LaAuZnSb2 [P3m1, No. 156] | HSE06 hybrid DFT | volume 28 Å³/atom
FePdPt2 [P4/mmm], -0.75% uniaxial strain along [110] | r2SCAN meta-GGA | volume 15 Å³/atom